First-principles data

Sr2ScNbO6 (P4/mmm) was studied in PBE (remark: doubtful), where its effective mass of electrons equals 0.44 m₀. CaZn2P2 (P-3m1) (biaxially strained by -0.75% in the (11-20) plane) was studied in PBEsol (remark: without LO-TO splitting), where its highest Γ-point phonon frequency equals 303 cm^-1.